Computed values

Task: estimate the DD-RSH-CAM result for CaSO4 in I41/amd.
Answer: calculated excess of the smallest direct bandgap over the fundamental bandgap at the DD-RSH-CAM level 0.00 eV

Task: estimate the r2SCAN meta-GGA result for LaGa2H in P3m1 (element: H).
Answer: energy relative to competing phases after complete removal of hydrogen -73 meV per atom

Q: What does r2SCAN meta-GGA give for Ba2SrWO6 in R-3?
A: The theoretical density is 6.73 g cm⁻³, the signed distance to the hull of all other phases (positive above) is -36 meV per atom and the atomization energy per atom is 6.08 eV per atom.

Task: estimate the r2SCAN+U result for MnTiF5 in C2/c.
Answer: cell volume per atom 13.5 Å³/atom

Task: estimate the r2SCAN meta-GGA result for TiVSi in Pnma.
Answer: net spin moment 0.00 μB/atom

Task: estimate the r2SCAN meta-GGA result for TbCr2Si2 in I4/mmm.
Answer: cell volume per atom 17.0 Å³/atom

Task: estimate the the learned potential PET-OMATPES, at its own relaxed structure and not DFT's result for HgCo2Te3 in R-3.
Answer: equilibrium volume predicted by a machine-learned interatomic potential 21.23 Å³/atom, MLIP formation energy (MLIP-relaxed structures) 0.000 eV per atom and MLIP energy above competing phases (MLIP-relaxed structures) 165 meV per atom

Q: What does r2SCAN meta-GGA give for spinel Mg2VO4?
A: The largest atomic magnetic moment is 0.75 μ_B and the magnetization is 0.00 T.

Q: What does r2SCAN meta-GGA give for LuThCo8B2 in Cmmm?
A: The cell volume per atom is 12.3 Å³/atom.

Task: estimate the GGA-PBE result for HoFeBS in P4/nmm (non-spin-polarized).
Answer: formation energy per atom -1.02 eV per atom

Task: estimate the r2SCAN meta-GGA result for Cu4FeGe2S7 in C2.
Answer: cell volume per atom 18.3 Å³/atom

Task: estimate the HSE06 hybrid DFT result for Sm3Fe4ThO12 in P1 (remark: 4f moments left out).
Answer: net spin moment 0.05 μB/atom